r2SCAN run on CuZr₈(0 0 1) in I4/mmm, 8.4 Å thick finished: surface energy = 1.47 J/m²
PBEsol run on Ru2CoCuAl4 in P4mm, (110) surface, 8.4 Å film finished: surface energy = 2.12 J/m²
r2SCAN run on Ti₃Zr₃GeSi₂ in P31m finished: density of states within about 0.4 eV of the Fermi level = 0.679 states/eV per atom
r2SCAN run on In₄NAs₂Sb in R3m finished: density of states within about 0.4 eV of the Fermi level = 0.106 states/eV per atom
r2SCAN run on TiSrF₆ in R3̄m finished: volume = 12.9 Å³ per atom
HSE06 run on BiCu₆O₈ in Fm3̄m, neutral Cu self-interstitial, supercell of 30 atoms finished: density of states within about 0.4 eV of the Fermi level = 0.408 states/eV per atom
HISS run on Cu₅LaBa₂S₆ in C2/m, substitutional N on the S site (3-fold site), 1-in-12 replacement finished: calculated gap between filled and empty levels = 0.977 eV, net spin moment of the cell = 1 μB, largest spin moment on one atom = 0.313 μB
r2SCAN run on In3AlSb4 in C2/m finished: volume = 27.0 Å³ per atom
r2SCAN run on Zn₂CdMgO₄ in P2/m, neutral Cd-on-Mg antisite, supercell of 32 atoms finished: mean outward shift of the defect site's first shell of neighbours = 0.134 Å, largest shift of a host atom = 0.151 Å
HSEsol run on Ir₇Fe in I4/mmm, substitutional Cu on the Fe site, 1-in-4 replacement finished: density of states within about 0.4 eV of the Fermi level = 0.579 states/eV per atom, spin polarisation near the Fermi level = -4.02 %, net spin moment of the cell = 4.83 μB, largest spin moment on one atom = 3.715 μB
rSCAN run on CsRbNbVN4 in F-43m (remark: doubtful: it includes the strain energy of another functional's geometry) finished: formation energy = -0.95 eV per atom
PET-OMat-S (machine-learned potential) run on Pt₂YGe in P6₃/mmc finished: shear modulus (Hill average) = 44.74 GPa, Young's modulus (Hill average) = 121.0 GPa, elastic constant C11 = 204.0 GPa, elastic constant C12 = 145.8 GPa, elastic constant C13 = 82.16 GPa, elastic constant C33 = 205.7 GPa
HSEsol run on Zn₂AuPd₆(0 0 1) in Fmmm, 12.0 Å thick finished: calculated band gap = 0.00 eV
PBEsol+D3(BJ) run on Ga₂In₅P₄As₃ in Cm, substitutional S on the P site (site 3 of 4), 1-in-12 replacement (remark: doubtful: it includes the strain energy of another functional's geometry) finished: substitution energy = -0.22 eV
r2SCAN run on ZrMo₃S₆Te₂ in Imm2 finished: density of states within about 0.4 eV of the Fermi level = 0.409 states/eV per atom
r2SCAN run on HfS₂, substitutional Cl on the S site in a sheet, 1-in-24 replacement finished: substitution energy = -0.04 eV
HSE06 run on Ga₅PAs₃Sb(0 1 0) in Imm2, 4.0 Å thick finished: electron affinity = 3.51 eV
PBEsol run on ordered HfAs₀.₅P₀.₅ in R3m (remark: without LO-TO splitting) finished: highest zone-center phonon = 386 cm⁻¹
r2SCAN run on Sc₃BC₃(1 1 0) in P4/mmm, 9.3 Å thick finished: surface energy = 1.26 J/m²
HSE06 run on ZnAuPdMg(1 1 0) in F4̄3m, 8.8 Å thick finished: density of states within about 0.2 eV of the Fermi level = 0.300 states/eV per atom
BEEF-vdW run on TaTi₂B₆ in P6/mmm, substitutional C on the B site, 1-in-18 replacement finished: density of states within about 0.4 eV of the Fermi level = 0.254 states/eV per atom
PET-OMAD-S+D3(BJ) (machine-learned potential) run on LaH₂I in P3̄m1, two-dimensional (2D) nanosheet, N = 2 layers finished: cleavage energy = 0.47 J/m²
OFR2 run on La2FeAlO6 in I4/m, neutral Fe vacancy, 40-atom cell, from the pure elements (remark: not the ground state; doubtful: it includes the strain energy of another functional's geometry) finished: formation energy = 3.21 eV
r2SCAN run on InAlO2 in R-3m, neutral Al vacancy, 28-atom cell finished: mean outward shift of the defect site's first shell of neighbours = 0.234 Å, largest shift of a host atom = 0.235 Å